Computed values

compound & space group & case & theory & result \\
\hline
CuHgInTe3 & Cm & - & GGA-PBEsol & calculated energy gap between occupied and unoccupied states 0.000 eV \\
hexagonal titanium molybdenum aluminum carbide (TiMoAlC) & P6₃mc, No. 186 & (112̄0) facet, 7.5-Å-thick slab & v2-sregTM & work function 3.7 eV \\
rhombohedral vanadium ruthenium telluride (VRu₃Te₆) & R3̄, No. 148 & - & r²SCAN & bulk modulus B_0 84 GPa \\
tetragonal uranium manganese phosphide (UMn₄P₂) & P4₂/mnm, No. 136 & - & r²SCAN & cell volume per atom 13 Å³/atom \\